First-principles data

When AuCuZn2 in Pmmn (-1.6% biaxial strain in the (001) plane) is calculated with r2SCAN, the cell length a is 4.336 Å, the lattice constant b is 5.486 Å, the c-axis lattice parameter is 4.715 Å, the density is 11.59 g/cm^3, the average distance from each atom to its closest neighbor is 2.647 Å and the shortest bond length from Zn to its first coordination sphere is 2.636 Å.
We ran PBEsol on Ca2AuO2I in R-3m and found that its calculated band gap is 2.03 eV.
We ran AM05 on MgY2Ag in P4mm (remark: doubtful: it includes the strain energy of another functional's geometry) and found that its ΔE relative to P4/mmm is 77.68 meV/atom.
We ran r2SCAN on Au2GaPb2 in Cmc21 (-0.75% uniaxial strain along [100]) and found that its distance from Ga to its farthest first-shell neighbor is 3.377 Å and its average strain perpendicular to the loading direction is 0.373 %.